DFT results

At the RPBE//rev-vdW-DF2 level, the surface reaction Al(CH₃CH(CH₂)CH₃)[MeC(NMe)2]* → Al(CH₃CH(CH₂)CH₃)* + MeC(NMe)2* on CoAl(110) terminated by Al and Co (Me-amd: N,N'-dimethylacetamidinate) (remark: this method puts whole depositions too far uphill) shows a reaction energy (each species adsorbed separately) of -0.19 eV.
According to RPBE//r2SCAN+rVV10, the etch step (*Ge)SiF3 + F(g) → *Ge• + SiF4(g) (F• breaking the last Si-Ge back bond, from the Si side; once the site has reacted with 2 F2; Ge in place of three of the site's Si neighbours) on (2×1) Si(100) with F on every dimer atom, one each (1.18 nm^2 surface supercell) (remark: not checked against measurements) has a reaction energy (from the separated reactants to the separated products) of -5.19 eV, a reaction energy (from the separated reactants to the adsorbed products, before desorption) of -4.91 eV and a desorption energy of the gaseous product of -0.27 eV.
At the r2SCAN+rVV10//rev-vdW-DF2 level, the surface dissociation step CHNH₂* + * → CNH₂* + H* on Al/Sc-terminated Al₃Sc(111) (remark: not checked against measurements) shows a reaction energy (each species adsorbed separately) of 0.53 eV.
According to RPBE//rev-vdW-DF2, the reaction AlH(Me-amd)* → Al(Me-amd)* + H* on Rh(111) (Me-amd: N,N'-dimethylacetamidinate) (remark: this method puts whole depositions too far uphill) has a reaction energy (each species adsorbed separately) of -0.01 eV.
According to rev-vdW-DF2, HI* + O* → OH* + I* on the silicon-terminated (111) surface of CoSi₂ (remark: not checked against measurements) has a reaction energy (each species adsorbed separately) of -1.67 eV.
At the optB88-vdW//r2SCAN+rVV10 level, the reaction imidazole → N2C3H3* + H* (by N-H scission, with the H going to the surface's N) on bare TiN(100) (1.16 nm² cell) (remark: not checked against measurements) shows a reaction energy (from the separated reactants to the adsorbed products) of -0.66 eV.
According to optB88-vdW//rev-vdW-DF2, OSiO* → SiO* + O* on the Si-terminated Mo₃Si(110) surface (remark: not checked against measurements) has a reaction energy (each species adsorbed separately) of 0.59 eV.
At the rev-vdW-DF2//r2SCAN+rVV10 level, the reaction O-H* + O-MoOCl3* → (O)2MoOCl2* + HCl (later ligand exchange; following O-H* + MoOCl4 → O-MoOCl3* + HCl; the grafted Mo is bonded to one O and one OH of the surface) on amorphous SiO₂ with 4.1 OH/nm² (periodic surface cell, 1.45 nm²) (remark: not checked against measurements; one patch of a glass that a learned potential made) shows a reaction energy (to the separated products) of 0.58 eV, a reaction energy (to the adsorbed products, before desorption) of 0.34 eV and a desorption energy of the gaseous product of 0.25 eV.
At the rev-vdW-DF2 level, HCOOH(a) → HCOO(a) + H(a) on the Mo(110) surface with a preadsorbed chlorine density of 5.3 atoms/nm² (cell cross-section 1.12 nm^2) (remark: not checked against measurements; the layer rearranges into a higher form than its reference, and a lower one may exist) shows a reaction energy (each species adsorbed separately) of -1.27 eV.
At the rev-vdW-DF2 level, the reaction Ni(dmap)* → Ni(CH3N(CH3)CHCH(CH3)O)* + H* on Ni/Si-terminated NiSi(111) (dmap: 1-dimethylamino-2-propoxide) (remark: this method puts whole depositions too far uphill) shows a reaction energy (each species adsorbed separately) of 0.21 eV.
At the rev-vdW-DF2 level, the reaction O2* → 2 O* on Si-terminated MnP-type RhSi(011) (axes b < a < c) (remark: not checked against measurements) shows a reaction energy (each species adsorbed separately) of -2.35 eV.
According to r2SCAN+rVV10//rev-vdW-DF2, the surface reaction Al(N(CH₃)₂)Cl₂(ads) → Al(N(CH₃)₂)Cl(ads) + Cl(ads) on aluminum-terminated Al₃Ta(110) (remark: this method puts whole depositions too far uphill) has a reaction energy (each species adsorbed separately) of 0.58 eV.
At the rev-vdW-DF2//r2SCAN+rVV10 level, the reaction HfCp(NMe2)3 → C11H22HfN3* + H* (by C-H scission; HfCp(NMe2)3 = (cyclopentadienyl)tris(dimethylamido)hafnium) at a full inhibitor layer of butanethiol (bound by BuSH → C4H9S* + ½ H2; 6.1 per nm²), less one molecule per cell, on clean copper (111) surface (simulation cell cross-section 1.48 nm²) (remark: not checked against measurements; a product has no bond to the surface, and might desorb; a surface atom is drawn up, over an unknown barrier) shows a reaction energy (from the separated reactants to the adsorbed products) of 1.94 eV.
At the RPBE//rev-vdW-DF2 level, CH₂NH* → CHNH* + H* on the Si-terminated (10-11) surface of hexagonal MoSi₂ (remark: not checked against measurements) shows a reaction energy (each species adsorbed separately) of 0.12 eV.
At the r2SCAN+rVV10//rev-vdW-DF2 level, the H-transfer step from adsorbed CH₂CHCHO to the Ru(0001) surface, CH₂CHCHO* → CH₂CHCO* + H* (remark: not checked against measurements) shows a reaction energy (each species adsorbed separately) of -0.42 eV.
According to r2SCAN+rVV10, the reaction O-[C4H12NSi]* + MoO2Cl2 → O-MoOCl2(O[C4H12NSi])* at a full inhibitor layer of bis(dimethylamino)dimethylsilane (bound by SiMe2(NMe2)2 + H* → SiC4H12N* + C2H7N; 2.3 per nm²), less one molecule per cell, on hydroxylated (-111) surface of monoclinic ZrO₂, with 4.5 bridging OH groups per nm² (simulation cell cross-section 1.33 nm²) (remark: not checked against measurements; other bonds change too) has a reaction energy (from the separated reactants to the adsorbed products) of -0.79 eV.
According to RPBE//rev-vdW-DF2, the surface dissociation step SiF₂I₂* + * → SiF₂I* + I* on Co/Si-terminated CoSi(100) (remark: not checked against measurements) has a reaction energy (each species adsorbed separately) of -1.48 eV.
According to r2SCAN on r2SCAN+rVV10 geometries, the reaction Al-O + CH3OH → Al-OCH3 + H-O of one molecule with one Al-O bond in amorphous Al₂O₃ network (single 2.08 Å bond picked for low TS energy, attacked Al 5-fold coordinated by O, leaving O 3-fold coordinated by Al with its other bonds at 88° and 125° to this one) (remark: the same calculation in r2SCAN+rVV10 missed its lab check on reaction energies; a learned potential made the glass; other bonds change too; the search is unsure in glasses with a metal; the attacked bond doesn't fully break) has a reaction energy (from the free gas and the empty glass, negative if favourable) of 1.07 eV.
At the HSE06-D3(BJ)//r2SCAN+rVV10 level, the reaction Ru(chd)(CO)3 → Ru(chd)(CO)2* + CO (Ru(chd)(CO)3 = tricarbonyl(1,3-cyclohexadiene)ruthenium) on amorphous TiO₂ with 4.1 OH/nm² (simulation cell cross-section 1.46 nm²) (remark: not checked against measurements; one patch of a glass that a learned potential made) shows a reaction energy (from the separated reactants to the adsorbed products) of 0.27 eV, a reaction energy (from the separated reactants to the separated products) of 0.52 eV and a desorption energy of the gaseous product of 0.25 eV.
At the ωB97M-V//r2SCAN+rVV10 level, the reaction Hf(NMe2)4 → HfC8H24N4(H)* (in which the surface's O-H bond parts, with what it took from the surface in brackets; Hf(NMe2)4 = tetrakis(dimethylamido)hafnium) at a full inhibitor layer of hexamethyldisilazane (bound by SiMe3(NHSiMe3) + H* → SiC3H9* + SiC3H11N; 2.5 per nm²), less one molecule per cell, on amorphous HfO2 with 6.7 OH per nm² (1.19 nm² cell) (remark: not checked against measurements; a product has no bond to the surface, and might desorb; one patch of a glass that a learned potential made) shows a reaction energy (from the separated reactants to the adsorbed products) of -1.17 eV.
At the RPBE//rev-vdW-DF2 level, NH₃* → NH₂* + H* on Ir(111) precovered with 7.8 NH/nm² (cell cross-section 1.03 nm^2) (remark: not checked against measurements) shows a reaction energy (each species adsorbed separately) of 0.45 eV.
According to RPBE//rev-vdW-DF2, the reaction CH3CH2CH* → CH3CH2C* + H* on Co(0001) (remark: not checked against measurements) has a reaction energy (each species adsorbed separately) of -0.51 eV.
At the r2SCAN+rVV10//rev-vdW-DF2 level, the F-transfer step from adsorbed WO₂F₂ to the W(110) surface, WO₂F₂* → WO₂F* + F* (remark: this method puts whole depositions too far uphill) shows a reaction energy (each species adsorbed separately) of -0.09 eV.
According to r2SCAN+rVV10//rev-vdW-DF2, the reaction SiF2* → SiF* + F* on Si-terminated tetragonal WSi2(112) (remark: not checked against measurements; the surface itself rearranges) has a reaction energy (each species adsorbed separately) of -0.14 eV.
At the r2SCAN+rVV10//rev-vdW-DF2 level, the reaction AlH(CH3)2Cl* + RuCl3* → Al(CH3)2Cl* + RuHCl3* on Al-terminated RuAl(100) (remark: this method puts whole depositions too far uphill; a bond is so stretched that an adsorbate may be little more than its pieces) shows a reaction energy (each species adsorbed separately) of -0.67 eV.
At the optB88-vdW//rev-vdW-DF2 level, the reaction CH* → C* + H* on Mo/N-terminated β-Mo2N(001) (remark: not checked against measurements) shows a reaction energy (each species adsorbed separately) of -0.16 eV.
At the optB88-vdW//rev-vdW-DF2 level, CH₃C(CH₂)N* → CH₂C(CH₂)N* + H* on the Si-terminated TaSi₂(10-12) surface (remark: not checked against measurements; the surface itself rearranges) shows a reaction energy (each species adsorbed separately) of 0.38 eV.
According to optB88-vdW//r2SCAN+rVV10, the reaction O-H* + hexyne → O-(hexyne·H)* (hexyne = 3-hexyne) on β-Si₃N₄(0001) surface terminated with 6.0 OH nm⁻² and 6.0 NH nm⁻² (simulation cell cross-section 1.50 nm²) (remark: not checked against measurements; the slab has a lower form) has a reaction energy (from the separated reactants to the adsorbed products, with the surface annealed) of -1.52 eV.
According to RPBE//r2SCAN+rVV10, the reaction H* + H* → H2(g) (recombinative desorption) at neighbouring atoms of two dimers in one row (Ge-H and Ge-H) on otherwise clean Ge(001)-2×1, with one P atom as the first atom's partner in its dimer (2.56 nm² cell) (remark: not checked against measurements) has a reaction energy (to the separated products) of 0.89 eV, a reaction energy (to the adsorbed products, before desorption) of 0.90 eV and a desorption energy of the gaseous product of -0.01 eV.